Formula	Symmetry	System	Functional	Remark	Result
amorphous In-Zn mixed oxide with a molar In-to-Zn ratio of 2:1	-	O atom (neighbours Zn at 1.98 Å (which has 4 O), In at 2.15 Å (5 O), In at 2.21 Å (6 O), In at 2.22 Å (5 O)), no defects, quench #8	HSE06 ΔSCF on r2SCAN geometries	not checked against measurements; a learned potential made the glass	oxygen 1s core-level binding energy minus its mean value in the film without defects 0.01 eV
cubic AlSb	-	silicon in an interstitial position (Si_{i}), q = +2, defect density 1×10²⁰ cm⁻³, without phonon-carrier scattering	r2SCAN + T-matrix and Boltzmann transport	this method missed its lab check on dopants that give free carriers; the defect's scattering is probably a little low	average phonon-defect scattering rate at 0.5 THz due to force-constant changes only 0.037 ns⁻¹; average phonon-defect scattering rate at 1 THz due to force-constant changes only 0.98 ns⁻¹; average phonon-defect scattering rate at 1.5 THz due to force-constant changes only 51 ns⁻¹; average phonon-defect scattering rate at 2 THz due to force-constant changes only 55 ns⁻¹; average phonon-defect scattering rate at 3 THz due to force-constant changes only 53 ns⁻¹
BN	F-43m, #216	interstitial germanium (Ge_{i}) diffusion, path: the lowest for long-range travel, charge 0	GGA-PBEsol	not checked against measurements	minimum eigenvalue of ΔP_ij = P_ij(saddle) − ⟨P_ij(ground state)⟩, averaged over orientations, P being the elastic dipole tensor (positive for expansion) -14.0 eV; middle principal value of the elastic dipole difference between the transition state and the orientational average of the ground state, positive for expansion -1.8 eV; largest principal value of the saddle-point elastic dipole tensor relative to the orientationally averaged ground-state dipole tensor (positive for lattice expansion) 12.3 eV
HfO2	Pca21	Ta on Hf's site next to interstitial H, in its lowest form at each charge	DD-r2SCAN	not checked against measurements	V_rel (q = -1, E_F = VBM) 2.3 Å3; defect relaxation volume in charge state -1 at E_F = E_CBM 0.5 Å3
amorphous In-Zn oxide (In:Zn = 1:5)	-	Zn atom (bonded to 4 O; 3.92 Å from the defect) at an O vacancy (charge +2; the missing O was bonded to 1 In and 3 Zn; nearest metals Zn at 2.2 Å, In at 2.3 Å, Zn at 2.3 Å, Zn at 2.5 Å and Zn at 3.3 Å)	LAK on r2SCAN geometries	such values missed their lab check; a learned potential made the glass	C_Q (e²qQ/h) of ⁶⁷Zn -10.7 MHz
substitutional Pd impurity at a lattice site 3.6 Å beneath the (100) surface of Cu	-	-	rev-vdW-DF2	-	h_Pd above the clean-surface top atomic plane -3.53 Å; displacement Δr of Pd from its nominal lattice site 0.03 Å; minimum Pd–Cu interatomic distance 2.58 Å; net Bader charge of Pd -0.38 e; max. host atom displacement 0.07 Å
splitting of surface-bound HCOOH into surface-bound HCOO and H on the rhodium (211) surface already carrying 1.7 cyclopentadienyl ligands per square nanometer	-	cell cross-section 1.78 nm^2	rev-vdW-DF2	this method missed its lab check on clean surfaces' barriers; the search may have missed a lower arrangement of the layer	activation energy (E_a) relative to the adsorbed reactant state 0.27 eV; E_a of the reverse step, with the products adsorbed apart as the reference 1.21 eV
(101) surface of α-cristobalite SiO2 with 4.9 Q³ silanols/nm²	-	band of the O-H stretch of weakly hydrogen-bonded OH bonded to Si (the higher in wavenumber of 2 such; 3 modes per cell) at the reacting site before the step O-H* + SiPh(OMe)3 → O-SiPh(OMe)2* + MeOH, supercell cross-section 1.6 nm²	GGA-PBEsol	not checked against measurements	out-of-plane IR intensity per cell 4.5 km/mol
gas-phase dissociative electron attachment e⁻ + PCl2(NHtBu) → PCl(NHtBu) + Cl⁻	-	-	CCSD(T)//ωB97X-D3(BJ)	not checked against measurements	E_th (thermochemical, 0 K) -0.07 eV
monoclinic HfO2(001)/amorphous SiO2 stack	-	Hf atom (bonded to 5 O at 2.00 to 2.63 Å and 1 Hf at 3.24 Å; 1.7 Å from the defect's centre; 1.1 Å into the monoclinic HfO2 from the interface) at an O vacancy (charge 0; 0.7 Å into the monoclinic HfO2 from the interface) in a stack	r2SCAN ΔSCF on HSE06 geometries	atoms' shifts narrowly missed their lab check; one small model of the interface; the frozen core made Hf's shifts 21% too large in test molecules	Hf 4f core-level shift (CLS) referenced to the same atom in the defect-free cell -0.58 eV
alpha-Al2O3	-	lanthanum dopant on an aluminum site neighboring hydrogen in an interstitial position (La_{Al}–H_{i}), ground-state configuration in each charge state	r²SCAN	not checked against measurements	V_rel (q = +1, E_F = VBM) 21.4 Å3; defect relaxation volume in charge state +1 at E_F = E_CBM 29.3 Å3; change in formation energy per unit tensile biaxial strain in the (001) plane for charge state +1 with the Fermi level at the valence band maximum -575 meV/%; strain derivative of the defect formation energy for uniaxial stress along [100] (tensile strain positive), charge state +1, E_F at the VBM, minimum over defect orientations -217 meV/%; strain coefficient of the formation energy (tension positive) for uniaxial loading along [100] with free lateral relaxation, most positive over orientations, charge +1, Fermi level at E_V -179 meV/%
nitrided Si(001)/SiO2 stack	-	Si dangling bond (backed by three Si) with added Cl (charge 0; 0.4 Å into the Si from the interface; nearest its centre are Cl at 1.0 Å, Si at 1.0 Å and Si at 2.8 Å) in a stack	PBEsol on HSE06 geometries	atoms' shifts narrowly missed their lab check; one small model of the interface	initial-state contribution to the defect-induced O 1s binding-energy shift ΔE_B of an individual atom 3.5 Å from the defect center (algebraically higher of 2 distinct shifts at that distance) -0.06 eV; initial-state N 1s XPS shift produced by the defect at a single atomic site 3.5 Å from its center 0.02 eV; initial-state Si 2p XPS shift produced by the defect at a single atomic site 3.7 Å from its center -0.01 eV; initial-state Si 2p XPS shift produced by the defect at a single atomic site 3.9 Å from its center -0.04 eV; initial-state O 1s XPS shift produced by the defect at a single atomic site 4.0 Å from its center -0.05 eV; initial-state O 1s XPS shift produced by the defect at a single atomic site 4.1 Å from its center -0.02 eV
intermetallic OsAl	Pm-3m, #221	cadmium dopant on an osmium site (CdOs)	optB86b-vdW on r2SCAN geometries	not checked against measurements	dissolution energy of Cd with elemental bulk Cd and Os as reference states 1.05 eV
Si-terminated TaSi2(10-12) slab with Nb substituted at one Si site 0.4 Å below the surface	-	-	BEEF-vdW on rescaled rev-vdW-DF2 geometries	the same calculation in rev-vdW-DF2 missed its lab check on pure metals	Nb_Si defect formation energy with chemical potentials from solid Nb and solid Si 1.53 eV; energy change on moving the impurity to this site from an equivalent site 4.2 Å below the surface -0.34 eV
formation of RuO(SiF3)F3 from RuOF4 and SiF2 via gas-phase insertion	-	-	ωB97X-D3(BJ)	a species has a lower, rearranged form	Hirshfeld charge on Ru in the product 0.79 e; Hirshfeld charge on Si in the product 0.53 e
cubic Sc2O3	Ia-3	vacancy of O, net spin 1 μB at charge +1 and 0 μB at charge 0	DD-r2SCAN	such values missed their lab check	vertical emission energy for radiative electron capture at charge state +1 1.03 eV; vertical electron photoionization energy of the defect in charge state 0 2.81 eV; vertical luminescence energy for valence-band hole capture, initial defect charge 0 3.91 eV; vertical photoionisation energy for hole release from charge state +1 5.68 eV